Simulation summary

crystal; system; functional; remark; result
layered hexagonal (held flat) Al0.75Sc0.25N with Si on 8.33% of the cation sites and C on 8.33% of the anion sites; stress-free, one quasi-random Al32Sc12Si4C4N44 cell; r2SCAN+rVV10; -; "effective CN of N 4.3; mean bond length of nitrogen atoms 1.983 Å; effective CN of C 4.6; mean bond length of carbon atoms 1.964 Å"
precursor complex for the gas-phase WBr5 + SiHCl → W(SiHBrCl)Br4 insertion; S = 1/2; ωB97M-V//ωB97X-D3(BJ); "not checked against measurements; strong spin-orbit coupling is left out"; ΔH_298 with respect to the isolated reactants -117.3 kJ/mol
SiI3OCH(CH2N(CH3)2)(CH3) on the Ni/Si-terminated (010) surface of NiSi (axes b < a < c); -; detailed balance with unit sticking on r2SCAN+rVV10//rev-vdW-DF2; "the same calculation in rev-vdW-DF2 missed its lab check on binding energies; the surface itself rearranges"; "log10 of the rate constant for desorption in s⁻¹ at 200 °C -1.1; log10 of the rate constant for desorption in s⁻¹ at 300 °C 2.5; log10 of the rate constant for desorption in s⁻¹ at 400 °C 5.0"
the reaction 5 TiI4(g) + 29/3 SiH3CH3(g) → Ti5Si3(s) + 20/3 SiI3CH3(g) + 13 H2(g) + 3 CH4(g); -; optB88-vdW//rev-vdW-DF2; this method missed its lab check, putting depositions too far uphill; "ΔE_elec of reaction 1.71 eV; reaction free energy at 200 °C with each gas at 1 bar -1.81 eV; reaction free energy at 300 °C with each gas at 1 bar -2.47 eV; reaction free energy at 400 °C with each gas at 1 bar -3.18 eV"